crystal; symmetry; system; functional; remark; result
Sn4GeS5Se5; Cm; sheet, 1 layer; HSE06+D3; doubtful; ionization potential 6.81 eV
MnTi6P2 (10-10) surface; P-62m, no. 189; 5.9 Å film; DFT-PBEsol; -; work function 3.83 eV
SrBi2O6; P63/mcm; (10-11) surface, 6.6 Å film; hybrid DFT (HSE06); -; ionization potential 7.91 eV
TiNb2Ta3C6; P-1, no. 2; Si-on-C substitution (SiC) (next to 2 Nb, 3 Ta and 1 Ti), 1 in 12; DFT (r2SCAN); -; substitution energy 3.67 eV